formula; case; theory; remark; log10 of the net rate per site in s⁻¹ at 150 °C, ignoring competing reactions; log10 of the net rate per site in s⁻¹ at 250 °C, ignoring competing reactions; log10 of the net rate per site in s⁻¹ at 350 °C, ignoring competing reactions
amorphous HfO2 with 6.7 OH per nm²; "reaction O-H* + HfCl4 → O-HfCl3* + HCl at a full inhibitor layer of dichlorodimethylsilane (bound by SiMe2Cl2 + H* → SiC2H6Cl* + HCl; 3.3 per nm²), less one molecule per cell,, 1.19 nm² cell, gas at 10 Pa"; transition-state theory on HSE06-D3(BJ)//r²SCAN+rVV10; "not checked against measurements; one patch of a glass that a learned potential made; with estimated vibrations"; -0.8; 0.6; 0.4